Computed values

When the lanthanum selenide La2Se3 [P-3m1] is calculated with DFT-PBEsol (remark: doubtful), the κL,c(300 K) is 1.923 W/(m·K).

In experiments on unstrained SiC (β, cubic, F-43m), the density is 3.21 g/cm³ (theoretical). When zinc-blende SiC ((110) biaxial strain, ε = +3%) is calculated with DFT-PBEsol, the ρ is 3.061 g/cm^3, the avg. NN distance rNN is 1.903 Å, the shortest C–X distance (X in the first shell) is 1.903 Å, the longest C bond length in the first coordination shell is 1.935 Å and the lattice strain Δd/d0 of the (110) planes is -0.775 %.